[r2SCAN] Ir2Ni (#71): percent change in lattice parameter a per 1% change in volume = 0.33, percent change in lattice parameter b per 1% change in volume = 0.38, per cent change in c-axis length for a unit-cell volume change of 1 per cent = 0.30